compound	symmetry	system	method	V Bader charge q (ground state) [e]
4H-carborundum	P6$_3$mc, no. 186	vanadium incorporated on the silicon sublattice neighboring interstitial carbon, 4H polytype, charge -1, on the Si site with 4 C at 1.88 to 1.89 Å and the C site with 4 Si at 1.89 Å, atom: V with 5 C at 1.63 to 2.47 Å, part of the defect	r²SCAN	1.40